DFT results

Ti₃InO [No. 63], at 6 GPa / DFT (r2SCAN) / volume 14.4 Å³/atom
Nb₆FeBi₂ [No. 189], (112̄0)-plane biaxial strain: -3% / DFT (PBEsol) / volume 18.1 Å³/atom